Calculated properties

C diffusion along the coincidence interface of Ru(0001) with two sheets of graphene, near-coincidence match of 13:16 surface cells, in-plane rotation 13.9°, misfit accommodated by straining graphene -1% and -1%
functional: r²SCAN+rVV10
remark: the same calculation in r2SCAN missed its lab check; an idealized interface
Arrhenius activation energy for diffusion along [2$\bar{1}$$\bar{1}$0], including any point-defect formation term: 1.10 eV
Arrhenius activation energy for diffusion along [01$\bar{1}$0], including any point-defect formation term: 1.10 eV
change in diffusion activation energy from bulk to boundary (direction of lowest activation energy): -0.39 eV
minimum Q$_{gb}$ plus segregation energy, relative to lattice diffusion: -0.63 eV

hydrogenated amorphous silicon carbide (a-SiC:H, 42 at.% H, Si$_{40}$C$_{44}$H$_{60}$ cell), reaction Si-H + CH3OH → Si-OCH3 + H2 of one molecule with one Si-H bond, at one 1.5 Å bond picked for a low transition state and for a low product, with the attacked Si bonded to 1 H and 3 C, and the leaving H to 1 Si
functional: r²SCAN on r²SCAN+rVV10 geometries
remark: barely checked against measurements; the glass is a bond-switching model; probably about 0.2 eV too low, to judge by coupled cluster on molecules
relative TS energy ΔE$_{TS}$ (w.r.t. the gas-phase reactant and guest-free glass): 1.74 eV
activation energy relative to the molecule's lowest-energy state next to the bond: 1.58 eV

ZrO$_{2}$ in the tetragonal P42/nmc phase with 3.12% strontium and 6.25% niobium substitution on the cation sublattice, fully relaxed, single Zr$_{29}$Nb$_{2}$SrO$_{64}$ SQS
functional: LDA
remark: not checked against measurements
pseudocubic lattice parameter, shortest axis: 5.049 Å
intermediate pseudocubic lattice parameter: 5.050 Å
longest pseudocubic axis: 5.112 Å

initially bare tetragonal SrTiO3(001), TiO2-ended, after replacing 5.0 O per nm² by S, reaction O(surface) + 1/2 S2(g) → S(surface) + 1/2 O2(g), 1.21 nm² surface cell
functional: RPBE//r²SCAN+rVV10
remark: not checked against measurements; a rebuilt layer, which a real surface needn't reach
cumulative average reaction energy up to this coverage, starting from zero: 1.41 eV

the reaction Hf(MeCp)2(NH)* + H* → Hf(MeCp)(NH)* + MeCpH* on Hf/N-terminated HfN(100), MeCpH: 1-methylcyclopentadiene
functional: optB88-vdW//rev-vdW-DF2
remark: this method puts whole depositions too far uphill; an adsorbate's ring lies on the surface, and has nearly left its metal
reaction energy with each species adsorbed separately: 0.46 eV

monoclinic HfO2 (space group P21/c), interstitial Cu, charge +1, no free-carrier scattering, 1e20 defects/cm³
functional: PBEsol (partly with r²SCAN force constants) + T-matrix and Boltzmann transport
remark: the same calculation in r2SCAN missed its lab check on dopants that give free carriers; the defect's scattering is probably a little low; the host's anharmonic force constants fit less well than usual
defect contribution to the mean phonon scattering rate at 1.5 THz: 36 ns⁻¹
defect contribution to the mean phonon scattering rate at 2 THz: 9.2 ns⁻¹
defect contribution to the mean phonon scattering rate at 3 THz: 27 ns⁻¹
defect contribution to the mean phonon scattering rate at 4 THz: 47 ns⁻¹
defect contribution to the mean phonon scattering rate at 6 THz: 75 ns⁻¹
defect contribution to the mean phonon scattering rate at 8 THz: 66 ns⁻¹

decomposition of surface-bound O$_{3}$ to surface-bound O$_{2}$ and O on Ir(111) with 7.8 coadsorbed CO per nm², surface cell area 1.03 nm²
functional: rev-vdW-DF2
remark: this method missed its lab check on clean surfaces' barriers; the layer rearranges into a higher form than its reference, and a lower one may exist; no saddle, as the path falls straight to the products; the top lies below the separated reactants or products
peak energy of the proposed pathway relative to the adsorbed products at infinite separation: 1.97 eV
highest energy on the proposed pathway, relative to the vapour-phase reactant: -2.38 eV

the aqueous cleavage of the Si-N bond of SiH(OH)2-NHSiH3 (a cluster model of silicon nitride) by H2PO4⁻, 3 further explicit waters, etchant at 1 mol/L, associative path
functional: ωB97M-V/C-PCM//B3LYP-D4
remark: this method missed its lab check; no saddle was found, so a constrained structure stands in for it; in ωB97M-V/SMD it lies below a neighboring minimum, so is no barrier from that side
ΔG‡(TS2) with respect to the separated reactants for Si–N bond scission at 25 °C: -7.8 kJ/mol

aqueous conversion of [Pb(C3H3O4)(H2O)3]⁺ (seesaw, singlet, ligand bound by 1 carboxyl O, protonated at carboxyl O) to [Pb(C3H3O4)(H2O)5]⁺ (trigonal prismatic, singlet, ligand bound by 1 carboxyl O, protonated at carboxyl O), balanced by liquid water; ligand, in any protonation state: malonate
functional: ωB97M-V/SMD//B3LYP-D4 with 12 explicit outer waters and a learned potential's vibrations
remark: not checked against measurements; unsure by about 10 kJ/mol
standard Gibbs energy change at 25 °C: 6.0 kJ/mol

NiAl (space group Pm-3m), I trapped at a vacancy of Al, I next to 8 Ni and 6 Al
functional: RPBE on rescaled r²SCAN geometries
remark: not checked against measurements; the lowest interstitial has a host atom off its site, which may take a high barrier to reach; the small cell strains the interstitial, raising its energy; the lone vacancy reconstructs, with one Ni atom moved from its own site to a site of Al
ZPE-uncorrected E$_{bind}$(I_i–vacancy) with attraction taken as positive: 6.26 eV
I–vacancy binding energy (relative to interstitial I, positive for attraction, with r2SCAN ZPE correction): 6.25 eV

Cl-covered Si$_{0.5}$Ge$_{0.5}$(100)(2×1) (two Cl per dimer, one on each atom), recoil ejection of SiCl from the surface, Si at z$_{top}$ − 2.10 Å (z$_{top}$ = highest atom), SiCl kicked as one unit along the outward normal, bonded to the surface via 2 Si-Si and 1 Si-Ge, A = 1.22 nm², T = 0 K, 8.721 eV recoil, single trajectory
functional: r²SCAN molecular dynamics
normal component of the SiCl kinetic energy after 120.33 fs: 1.04 eV
normal component of the SiCl kinetic energy after 151.7 fs: 0.81 eV

monoclinic ZrO$_{2}$ (space group P2$_{1}$/c), N incorporated on the O sublattice (N$_\text{O}$), O site with 3 Zr ligands, mean bond length 2.09 Å, net spin moment 1 μB when the charge is 0 and 0 μB when it is -1, metastable geometry at charge -1
functional: r2SCAN
remark: one charge is never the lowest (negative U); such values missed their lab check
luminescence band width at 0 K for capture of an electron by the defect with charge 0: 0.54 eV

exchange reaction CuI(g) + Al(CH$_{3}$)$_{2}$Cl(g) → CuCl(g) + Al(CH$_{3}$)$_{2}$I(g)
functional: PBE0-D3(BJ)//ωB97X-D3(BJ)
remark: not checked against measurements
enthalpy of reaction at 298 K: 55.0 kJ/mol

Sr-doped polar orthorhombic Hf$_{0.5}$Zr$_{0.5}$O$_{2}$ (Pca2₁) with Sr on 3.12% of cation sites and charge-compensating vacancies on 1.56% of O sites, (111) film, +2% biaxial strain, one Zr$_{16}$Hf$_{15}$SrO$_{63}$ SQS, lowest-barrier unconstrained switching path found, 32 f.u.
functional: HSE06 on r²SCAN+rVV10 geometries
computed energy gap (at the transition state): 5.6 eV

MgO(111) bearing 13.1 bridging OH per nm², band of the symmetric Hf-N stretch of N bonded to two C and Hf (one mode per cell) at the reacting site after the step O-H* + Hf(NMe2)4 → O-Hf(NMe2)3* + HNMe2, cell area 0.9 nm²
functional: PBEsol
remark: the product may have lower forms
mean internuclear distance r of the bonds taking part in the stretch: 2.125 Å

free-standing (0001) film of hexagonal La$_{2}$O$_{3}$, space group P-3m1, 6 cation layers thick, indexed on a 3.9 × 3.9 × 6.1 Å cell, 2×2 cell, bare, doped with 2 N for O and 1 O vacancy per 53 Å² cell, dopants in the middle layers
functional: one-shot HSE06 on r²SCAN+rVV10 orbitals and geometries
remark: not checked against measurements; the k-mesh can miss a band edge
ionization energy of the surface with the higher vacuum level: 4.90 eV
ionisation energy I measured to the lower of the slab's two vacuum levels: 4.45 eV
electron affinity E$_{ea}$ of the termination with the higher vacuum energy: 1.64 eV
electron affinity χ at the face with the lower vacuum level: 1.19 eV
computed energy gap (counting any surface states): 3.3 eV

bixbyite In$_{2}$O$_{3}$, Be incorporated on the In sublattice (Be$_\text{In}$), charge 0, spin 1/2, on the In site with 6 O at a mean 2.19 Å, about C1 symmetry, nucleus: O with 3 In at 2.18 to 2.25 Å, with the most spin
functional: HSE06
remark: a lower, rearranged state exists
local p-channel spin population (PAW-sphere projection): 0.694 electrons

CoSi$_{2}$(001)/Pca2_1-HfO$_{2}$(001)/CoSi$_{2}$(001) junction in short circuit with Co termination of both electrodes, 8 cation planes in the film, lattice mismatch taken up by straining the CaF2-type CoSi$_{2}$, sharp-interface monodomain model, polarization relative to the cubic fluorite parent
functional: PBEsol in Quantum ESPRESSO on r²SCAN+rVV10 geometries
remark: the same calculation in HSE06 missed its lab check; the electrode is strained by up to 5.6%
hole SBH at the interface on the head side of the polarization vector: 1.36 eV

NH-precovered Ru(0001) (7.9 NH per nm²) with adsorbed RuCl2(CO)3, slab cell with a surface area of 1.02 nm²
functional: rev-vdW-DF2
remark: the layer rearranges into a higher form than its reference, and a lower one may exist
minimum Ru(ads)-Ru(surf) bond distance: 2.62 Å
nearest surface Ru distance from adsorbate C: 2.13 Å
nearest surface Ru distance from adsorbate Cl: 2.51 Å
d$_{max}$(Ru-C) within the adsorbate: 1.96 Å
d$_{max}$(C-O) within the adsorbate: 1.20 Å
d$_{max}$(Ru-Cl) within the adsorbate: 2.71 Å

amorphous form of Ga$_{2}$O$_{3}$, O atom (of a hydroxyl; neighbours Ga at 2.05 Å (which has 6 O), Ga at 2.12 Å (5 O), Ga at 2.19 Å (5 O); H at 0.979 Å; 0.98 Å from the defect) at interstitial H (charge +1; as a hydroxyl; nearest metals Ga at 2.5 Å, Ga at 2.5 Å, Ga at 2.6 Å, Ga at 2.8 Å and Ga at 2.8 Å)
functional: r²SCAN with half a core hole
remark: such values missed their lab check; a learned potential made the glass
O K-edge XAS onset shift vs. the same atom in the defect-free structure: 1.34 eV
ΔE$_{centroid}$ (O K-edge XAS, relative to the same atom without the defect): 0.76 eV

amorphous oxide of In and Ga in the atomic ratio 2:1, O atom (neighbours Ga at 1.89 Å (which has 4 O), Ga at 1.94 Å (4 O), In at 2.39 Å (6 O); 3.24 Å from the defect) at an O vacancy (charge 0; the missing O was bonded to 1 In and 2 Ga; nearest metals In at 1.7 Å, Ga at 1.8 Å, Ga at 2.5 Å, Ga at 3.3 Å and In at 3.4 Å), 1 eV broadening, energies calibrated against the measured ZnO peak
functional: r²SCAN with a full core hole
remark: not checked against measurements; a learned potential made the glass; includes a lasting rearrangement of the glass
X-ray absorption cross-section σ at O K-edge peak 1 of 3: 1.29 Mb
maximum cross-section σ$_{max}$ of O K-edge absorption peak 2 of 3: 0.67 Mb
O K-edge absorption cross section at the 3rd of 3 peaks: 0.45 Mb

β-Si$_{3}$N$_{4}$(0001) covered with NH$_{2}$ (6.0 nm⁻²) and NH (6.0 nm⁻²), band of the symmetric Ru-C stretch of CH bonded to two C and Ru (mixed with the skeletal bend at Ru bonded to five C and N; one mode per cell) at the reacting site after the step N-H* + Ru(EtCp)(dmpd) → N-Ru(EtCp)* + Hdmpd (dmpd = 2,4-dimethylpentadienyl), cell area 1.5 nm²
functional: r²SCAN+rVV10
remark: not checked against measurements; the product may have lower forms; less sure, as it couples to atoms that were held
I$_{IR}$ per cell (E ⊥ surface): 0.8 km/mol

bare rutile SnO2(110), ordered monolayer of the sulfonic acid C18H38O3S (R-SO3H → RSO3* + H*, R = octadecyl, H* on a surface anion), 2.33 molecules per nm², 1 per cell
functional: rev-vdW-DF2
remark: this kind of calculation missed its lab check; sensitive to the slab's thickness
SAM thickness (uncoated surface's top atom to molecules' top atom, H atoms excluded): 11.6 Å

AlIr (space group Pm$\bar{3}$m), Ni diffusion via vacancies, replacing iridium, with an iridium-site vacancy as its partner
functional: r2SCAN
remark: not checked against measurements; the ideal crystal is unstable in this method; an upper bound; activation energies built on it missed their lab check
migration energy for three-dimensional diffusion: 4.70 eV
highest saddle-point energy for solute jumps, relative to the most stable solute–vacancy pair: 2.53 eV